amorphous SiO₂ surface with OH at an areal density of 4.1 nm⁻², Zr atom (in C4H12N2Zr; bonded to 2 N, and to 2 O of the surface) of the adsorbed product of the step O-H* + O-Zr(NMe2)3* → (O)2Zr(NMe2)2* + HNMe2 (earlier: Zr(NMe2)4 binds at O-H and loses NMe2 as HNMe2), 0.69 nm⁻² coverage; r2SCAN+rVV10 (remark: one small patch, and a learned potential made the glass; the surface is metastable, as it has a lower form; the product may have lower forms); shortest bond length Zr-N: 2.00 Å; longest bond length Zr-N: 2.01 Å; shortest bond length Zr-O (to the surface): 2.03 Å; longest bond length Zr-O (to the surface): 2.07 Å; height above the adsorbate-free surface's top heavy atom: 0.0 Å
bare CoSi2(111), ending in a Si-Co-Si trilayer, Zr atom (bonded to 4 N, and to 3 Co of the surface) of intact adsorbed Zr(NMe2)4, coverage 0.91 per nm²; r2SCAN+rVV10; shortest bond length Zr-N: 2.09 Å; longest bond length Zr-N: 2.33 Å; shortest bond length Zr-Co (to the surface): 3.20 Å; longest bond length Zr-Co (to the surface): 3.26 Å; height above the adsorbate-free surface's top heavy atom: 1.8 Å
amorphous InGaZnO₄ surface with OH at an areal density of 6.9 nm⁻², Zr atom (in C8H25N4Zr; bonded to 4 N, and to 2 O of the surface) of reacted Zr(NMe2)4 (turned into C8H25N4Zr (with H from the slab, on Ga and O)), 0.86 nm⁻² coverage; r2SCAN+rVV10 (remark: one small patch, and a learned potential made the glass; the surface is metastable, as it has a lower form; other products may be lower); shortest bond length Zr-N: 2.09 Å; longest bond length Zr-N: 2.46 Å; shortest bond length Zr-O (to the surface): 2.08 Å; longest bond length Zr-O (to the surface): 2.16 Å; height above the adsorbate-free surface's top heavy atom: 1.2 Å
clean m-ZrO₂(1̄11), Zr atom (in C6H18N3Zr; bonded to 3 N, and to 3 O of the surface) of reacted Zr(NMe2)4 (split into C6H18N3Zr (on O and Zr) and C2H6N (on Zr)), 0.75 nm⁻² coverage; r2SCAN+rVV10 (remark: other products may be lower); shortest bond length Zr-N: 2.06 Å; longest bond length Zr-N: 2.24 Å; shortest bond length Zr-O (to the surface): 2.01 Å; longest bond length Zr-O (to the surface): 2.38 Å; height above the adsorbate-free surface's top heavy atom: 1.1 Å
bare TiN(100), Zr atom (bonded to 3 N and 5 C, and to N of the surface) of intact adsorbed ZrCp(NMe2)3, coverage 0.86 per nm²; r2SCAN+rVV10; shortest bond length Zr-N: 2.20 Å; longest bond length Zr-N: 2.33 Å; shortest bond length Zr-C: 2.63 Å; longest bond length Zr-C: 2.67 Å; bond length Zr-N (to the surface): 2.39 Å; height above the adsorbate-free surface's top heavy atom: 2.6 Å
Ru(0001) fully covered with fcc-site H, Zr atom (bonded to 4 N, and to 3 Ru of the surface) of intact adsorbed Zr(NMe2)4, 0.99 nm⁻² coverage; r2SCAN+rVV10 (remark: partly dissociated, with a bond stretched by over 18%; a bond of the surface opens); shortest bond length Zr-N: 2.06 Å; longest bond length Zr-N: 2.56 Å; shortest bond length Zr-Ru (to the surface): 3.17 Å; longest bond length Zr-Ru (to the surface): 3.47 Å; height above the adsorbate-free surface's top heavy atom: 2.9 Å